When orthorhombic GdRu2GeC (Cmcm, No. 63) is calculated with PET-OMat-S (machine-learned potential), the compression modulus is 161 GPa.

When tetragonal ZrNbSi2P2 (P4mm, No. 99) is calculated with PBEsol, the compression modulus is 160 GPa.